CCSD(T)//ωB97X-D3(BJ) run on gas-phase dissociative electron attachment e⁻ + acac → CH3CCHC(O)CH3⁻ + O, parent molecule: the neutral radical of the acetylacetonato ligand (remark: not checked against measurements) finished: Eth (thermochemical, 0 K) = 3.91 eV
ωB97M-V//ωB97X-D3(BJ) run on ion-pair production in the gas phase (e + AuCl(CO) → CO⁺ + AuCl⁻ + e) (remark: not checked against measurements) finished: Eth (thermochemical, 0 K) = 14.34 eV